Simulation summary

| crystal | space group | system | functional | remark | result |
|---|---|---|---|---|---|
| GaN | - | - | Stillinger-Weber (force field) | - | lowest Γ-point phonon frequency excluding acoustic modes (imaginary reported as negative) 172.1 cm⁻¹ |
| ordered Mg$_{0.2}$Cd$_{0.8}$Te | R3m | +1.5% uniaxial deformation along [1$\bar{1}$00] | PBEsol | without LO-TO splitting | highest-frequency Γ mode without LO–TO splitting 259 cm⁻¹ |
| V3W5 | Im-3m | +1.5% biaxial strain in the (110) plane | PBEsol | - | lowest Γ-point phonon frequency excluding acoustic modes (imaginary reported as negative) 144.7 cm⁻¹ |
| 2H-Ge | - | - | mBJ | - | calculated E$_{g}$ 0.47 eV |